Calculated properties

Crystal  Case  Method  Interatomic distance r(Si-Sb) for the bond to the departing group [Å]  Magnitude of the imaginary vibrational frequency [cm-1]
the third transition state in the aqueous cleavage of the Si-Sb bond of Si(OH)3-SbH2 (a cluster model of antimony-doped silicon) by water  3 further explicit waters, in pure water, associative path; at this point: H transfer  B3LYP-D4/C-PCM  4.520  1287
third transition state in the aqueous cleavage of the Si-Sb bond of Si(OH)3-SbH2 (a cluster model of antimony-doped silicon) by HF  3 further explicit waters, etchant at 1 mol/L, associative path; at this point: H transfer  B3LYP-D4/C-PCM  5.423  897